Simulation summary

When an additional yttrium atom in an a-C:H matrix with 36 atomic percent hydrogen (q = +1, mean over supercells) is calculated with DFT-r2SCAN (remark: the glass is a bond-switching model; an electronic state is unsure), the Bader charge of Y (at the start of migration) is 1.96 e, the net spin moment (at the start of migration) is 0.0 μB, the distance from Y to its nearest atom (at the start of migration) is 2.29 Å and the strain energy of the glass (at the start of migration) is 1.84 eV. We ran DFT-r2SCAN on the calcium–germanium complex (Ca_Y–Ge_Y) in cubic Y2O3 (Ia-3, cubic) (charge state 0, at the Y site coordinated by 6 O at 2.25–2.33 Å) and found that its Bader charge of Y (one atom 4.9 Å from the defect's centre) is 2.21 e and its Bader charge of Y (one atom 6.0 Å from the defect's centre) is 2.20 e.